Simulation summary

- SnSi9 (I-4): DFT-PBE formation enthalpy 0.04 eV atom⁻¹
- rhombohedral Al2 Cu1 Li1 Pd4 (R-3m, no. 166): DFT-PBE (remark: doubtful: it includes the strain energy of another functional's geometry) formation enthalpy -0.70 eV atom⁻¹
- ZnSiO3 (R32): DFT-PBEsol formation enthalpy -2.18 eV atom⁻¹; vs experiment: ZnSiO3 (phase not stated): formation enthalpy -306.95 kcal/mol (298 K)
- trigonal Mg1 N2 Sn1 (P3m1, no. 156): DFT (LDA) formation enthalpy -0.49 eV atom⁻¹
- monoclinic C1 Ge3 Si2 (Cm, no. 8): AM05 (remark: doubtful: it includes the strain energy of another functional's geometry) formation enthalpy 0.40 eV atom⁻¹
- rhombohedral Bi2 Fe1 Ni1 O6 (R3, no. 146): DFT-PBEsol formation enthalpy -1.18 eV atom⁻¹
- monoclinic Fe1 Nb2 O8 Y1 (P2/c, no. 13): PBE+U formation enthalpy -2.99 eV atom⁻¹
- α-cristobalite GeO2 (P41212, no. 92): DFT-PBE formation enthalpy -1.56 eV atom⁻¹; vs experiment: GeO2 (hexagonal, P3121): formation enthalpy -551 kJ/mol, or -1.904 eV/atom (298 K)